Calculated properties

tetragonal Au12AgZn3 [No. 123], neutral antisite Zn on the Au sublattice (site 5 of 5), 32-atom simulation cell by r²SCAN+SOC => DOS near E_F (about ±0.4 eV) 0.292 states/eV per atom
monoclinic Ta6OsRu [No. 12] by r2SCAN => theoretical density 17.07 g/cm3, average nearest-neighbor distance ⟨d_NN⟩ 2.778 Å, lattice parameter a 9.072 Å, b-axis lattice constant 6.481 Å, c-axis length 9.112 Å, conventional-cell β 90.00 °
orthorhombic GaAl6P2As5 [No. 44], neutral native Al interstitial, 28-atom host supercell, chemical potentials taken from the elemental phases by r²SCAN+SOC (remark: doubtful: it includes the strain energy of another functional's geometry) => formation enthalpy 3.39 eV
tetragonal La3Ag2Zn(110) slab [No. 123], t_film = 10.6 Å by WC => DOS near E_F (about ±0.2 eV) 1.149 states/eV per atom
rhombohedral LiLa2FeO6 [No. 148], substitutional Cd on the Fe site, substituted fraction x = 1/4 by r²SCAN+rVV10 (remark: not the ground state) => cell spin magnetic moment 10 Bohr magnetons, maximum spin magnetic moment on a single atom 2.452 Bohr magnetons
monoclinic GeSi5C5Sn [No. 3], neutral vacant C site (site 2 of 3), 24-atom host supercell, chemical potentials taken from the elemental phases by SCAN+rVV10 (remark: doubtful: it includes the strain energy of another functional's geometry) => formation enthalpy 1.48 eV
trigonal SrAu2AgAl2 [No. 164] by PET-OMat-S (machine-learned potential) => average volume per atom 21.6 Å^3/atom
CaMg6Cu6 [P6/mmm], neutral Mg vacancy (14-fold site), 39-atom cell, from the pure elements by PBEsol (remark: doubtful) => formation enthalpy 0.40 eV
cubic KYRuH6 [No. 216] by HSE06 => calculated largest gap near E_F 3.666 eV, calculated gap between the highest occupied and lowest unoccupied levels 3.666 eV
tetragonal Zr2Co2Au [No. 127] by EAM (force field) (remark: doubtful: it relaxed to a cell whose proportions differ from the given one's by over 8%) => average volume per atom 17.1 Å^3/atom
orthorhombic ZnO(100) slab [No. 61], t_film = 8.2 Å by r²SCAN+D4 => E_vac − E_VBM 5.68 eV; vs measured: ZnO (P63mc): ionisation energy 8 eV (approximate)
monoclinic Cu2ZnGeTe3Se [No. 8] by AM05 (remark: doubtful: it includes the strain energy of another functional's geometry) => formation energy referenced to the I-42m phases of Cu2ZnGeTe4 and Cu2ZnGeSe4 7.262 meV atom⁻¹